CeSnO₄ in P4/mmm by optPBE-vdW -> energy of mixing from CeO2 and SnO2 in the Fm-3m structure 114.0 meV/atom